Computed values

[DFT-r2SCAN] W at the symmetric [1-210] tilt grain boundary with (10-13) boundary plane in hcp Ru, substituting on the most open Ru site, one solute atom per 0.67 nm² (remark: this method missed its lab check): energy change on moving the solute from a substitutional site in bulk Ru to the segregation site = -0.28 eV